compound & symmetry & method & calculated minimum direct gap minus fundamental gap from G0W0, excluding exciton binding [eV] \\
\hline
KAs4O6Cl & P6/mmm & G0W0@r2SCAN & 0.06 \\
Li$_2$ZnCl$_4$ (lithium tetrachlorozincate) & I-42m & G0W0@r2SCAN & 0.00 \\
tetragonal yttrium oxychloride & - & G0W0@r2SCAN & 0.03 \\
monoclinic GaAlO$_3$ & C2/m & G0W0@r2SCAN & 0.13 \\
KCl$_3$ (potassium trichloride) & Pnma & G0W0@r2SCAN & 0.09 \\